- Ta(NtBu)(NEt2)3 adsorbed on Mo(110), with half a layer of O in threefold hollows (2×1), associative (non-dissociative) adsorption at 0.55 nm⁻²: vdW-DF2 d_min(Ta_ads-O_surf) 2.40 Å